Computed values

compound	space group	functional	net moment [μB per atom]
orthorhombic Pt₃Ni₂Y	Cmmm, orthorhombic	DFT-r2SCAN	0.24